First-principles data

HfRuIrAl (F-43m, #216); r2SCAN meta-GGA; phonon free energy at 50 K 36 meV/atom; phonon free energy at 100 K 33 meV/atom; phonon free energy at 200 K 18 meV/atom; phonon free energy at 298 K -8 meV/atom; phonon free energy at 600 K -129 meV/atom; phonon free energy at 1000 K -348 meV/atom
Ag2In2TeSe3 (C2, #5); r2SCAN+rVV10; phonon free energy at 50 K 20 meV/atom; phonon free energy at 100 K 11 meV/atom; phonon free energy at 200 K -19 meV/atom; phonon free energy at 298 K -60 meV/atom; phonon free energy at 600 K -232 meV/atom; phonon free energy at 1000 K -519 meV/atom